Simulation summary

Formula & Symmetry & Functional & K (self-consistent r2SCAN+SOC) [MJ/m³] & MAE per magnetic atom (r2SCAN, self-consistent) [meV] \\
\hline
ordered Rb$_{0.5}$Li$_{0.5}$OsO$_3$ & P$\bar{3}$1m, trigonal & r²SCAN with spin-orbit coupling, self-consistent & 39.16 & 19.07 \\
Bi$_2$CdFeO$_6$ & R3, rhombohedral & r²SCAN with spin-orbit coupling, self-consistent & -0.21 & -0.176 \\
WMnB & P4/m, tetragonal & r²SCAN with spin-orbit coupling, self-consistent & 3.91 & 0.812 \\
SrLaFeO$_4$ & I4mm, tetragonal & r²SCAN with spin-orbit coupling, self-consistent & 0.13 & 0.079 \\
Ta$_3$MnFe$_2$ & P4/mmm, tetragonal & r²SCAN with spin-orbit coupling, self-consistent & 3.18 & 0.850 \\
LiCa$_3$RuO$_6$ & R$\bar{3}$c, rhombohedral & r²SCAN with spin-orbit coupling, self-consistent & -0.14 & -0.116 \\
FeBrF2 & P4/nmm & r²SCAN with spin-orbit coupling, self-consistent & -5.61 & -2.690 \\
Tl$_2$AgFeF$_6$ & P4/m, tetragonal & r²SCAN with spin-orbit coupling, self-consistent & -0.11 & -0.118 \\
LaMnRuO$_6$ & P312, trigonal & r²SCAN with spin-orbit coupling, self-consistent & 1.26 & 0.456 \\
Co$_2$BiTe & P$\bar{6}$m2, hexagonal & r²SCAN with spin-orbit coupling, self-consistent & 7.04 & 1.702 \\